Calculated properties

Formula, Symmetry, System, Functional, Remark, Result
IrPTe, "Pbca, orthorhombic", "point defect As_P, 1/8 substitution", HSE, -, theoretical maximum bandgap in the neighbourhood of the Fermi energy 1.563 eV; theoretical HOMO-LUMO gap 1.563 eV
Ga3AlP3As, Pmm2, -, HSE, -, theoretical maximum bandgap in the neighbourhood of the Fermi energy 2.074 eV; theoretical HOMO-LUMO gap 2.074 eV
NaBaAgSnS4, I-4, -, HSE, -, theoretical maximum bandgap in the neighbourhood of the Fermi energy 2.270 eV; theoretical HOMO-LUMO gap 2.270 eV
Ba3Hf2O9Zr, "P-3m1, trigonal", -, HLE16, -, theoretical maximum bandgap in the neighbourhood of the Fermi energy 3.689 eV; theoretical HOMO-LUMO gap 3.689 eV
Bi5SbSe3Te6, -, "neutral Te vacancy (site 5 of 6) in a sheet, 30-atom cell", GGA-PBEsol, doubtful, theoretical maximum bandgap in the neighbourhood of the Fermi energy 0.237 eV
Ba3O9Ti2Zr, "P-3m1, trigonal", "point defect F_i^0, 30 atoms per supercell", revM06, -, theoretical maximum bandgap in the neighbourhood of the Fermi energy 2.947 eV; cell spin magnetic moment 1 μB; max. atomic spin moment m_s 0.230 μB
ordered Sn0.25Ge0.75Se0.875Te0.125, "Pm, monoclinic", "point defect Te_i^0, 32 atoms per supercell", HSE12s, -, theoretical maximum bandgap in the neighbourhood of the Fermi energy 0.828 eV; theoretical HOMO-LUMO gap 0.828 eV
As2BaO8Ti, "P-3, trigonal", "point defect N_O (4-fold site), 1/24 substitution", LC-ωPBE, doubtful, theoretical maximum bandgap in the neighbourhood of the Fermi energy 7.950 eV; theoretical HOMO-LUMO gap 7.950 eV
BrClCs2F2, "I4mm, tetragonal", -, HSE, -, theoretical maximum bandgap in the neighbourhood of the Fermi energy 4.290 eV; theoretical HOMO-LUMO gap 4.290 eV
NaIn2BiI6, R3, "Br substituting for I (site 1 of 2), 16.7% Br", HSE, -, theoretical maximum bandgap in the neighbourhood of the Fermi energy 2.652 eV; theoretical HOMO-LUMO gap 2.652 eV
AlKO4Si, "I-4, tetragonal", -, HSEsol, -, theoretical maximum bandgap in the neighbourhood of the Fermi energy 6.326 eV; theoretical HOMO-LUMO gap 6.326 eV
Ag2GeIn2O6, "C2/m, monoclinic", -, HSE, -, theoretical maximum bandgap in the neighbourhood of the Fermi energy 1.941 eV; theoretical HOMO-LUMO gap 1.941 eV